HSE06 hybrid DFT gives Th2Pd2In (P4/mbm) (remark: doubtful: it includes the strain energy of another functional's geometry) a formation energy of -0.96 eV/atom.
DFT (PBEsol) predicts that tetragonal Pt2Au(1 1 0) surface (I4/mmm) (7.9 Å thick) has a surface energy of 1.88 J/m2.
HSE06 hybrid DFT gives an In-for-Ta substitution in cubic Ba2TaRuO6 (Fm-3m) (substitution level 1/4) a net spin moment of the cell of 6 μB and a largest spin moment on one atom of 1.258 μB.
MACE-MPA-0 (machine-learned potential) gives the (10-10) surface of Ru3Co (P63/mmc) (4.6 Å film) a surface energy of 2.39 J/m2.
PBEsol+DMFT predicts that orthorhombic TaTiCu3Ga (Amm2) has a calculated band gap of 0.00 eV.
r2SCAN meta-GGA predicts that Rb substituting for Cs in CsK2CoO2 (I4/mmm) (1 in 5) has a net spin moment of the cell of 10 μB and a largest spin moment on one atom of 1.756 μB.
HSE06 hybrid DFT gives triclinic Ba2Sr2Ge2AsSe7 (P1) (large pair separation) a shortest distance between the two As atoms of 6.395 Å.
DSH gives a Ru-for-Hf substitution in tetragonal HfGeO4 (I4_1/a) (12.5% Ru doping) (remark: doubtful: differences from other cells or methods may come from unequal k-meshes, smearings or other settings) a largest spin moment on one atom of 1.478 μB.
MS0 predicts that a Sb-for-Hg substitution in tetragonal CuHg2GaSe4 (I-42m) (substitution level 1/8) (remark: doubtful: it includes the strain energy of another functional's geometry) has a substitution energy of 1.72 eV.
r2SCAN meta-GGA predicts that Ta substituting for Sc (3-fold site) in Sc4InN3 (P63/mmc) (1 in 24) (remark: doubtful) has a substitution energy of 1.46 eV.
mBEEF gives Zn substituting for B in Tl3BO3 (P63/m) (1 in 4) (remark: doubtful: it includes the strain energy of another functional's geometry) a substitution energy of 4.40 eV.
r2SCAN meta-GGA gives hexagonal MnFe (P-6m2) a volume of 10.1 Å³/atom.